Crystal & Symmetry & Case & Functional & Volume [Å^3/atom] \\
\hline
WVTa4 & Pmmm & 1/1 superlattice & r²SCAN+D3(BJ)-ATM & 16.8 \\